tetragonal ordered Pb3CdTe0.5S0.5Se3 (I4mm, tetragonal) | HSE | crystallographic density D_x: 7.721 g cm⁻³ | ⟨d_NN⟩: 2.901 angstrom | lattice parameter a: 6.130 angstrom | c-axis lattice parameter: 24.06 angstrom | average distance between S and its 6 nearest neighbours: 3.002 angstrom | average distance between Te and its 6 nearest neighbours: 3.095 angstrom
tetragonal NbPd3Zn2 (P4/mmm, tetragonal), Ta_Nb, sublattice concentration 1/4 | r2SCAN+SOC (remark: doubtful: it includes the strain energy of another functional's geometry) | energy of substitution: 0.05 eV